compound & symmetry & system & method & result \\
\hline
Sr$_{2}$SeI$_{2}$ & P$\bar{3}$m1, No. 164 & at the lattice parameters of Sr$_{2}$TeI$_{2}$ & HSE06+BSE & refractive index at 589 nm with excitons 2.236 \\
C5N4 & R3c & at 1.5 GPa & r2SCAN-L & calculated smallest direct gap 5.799 eV \\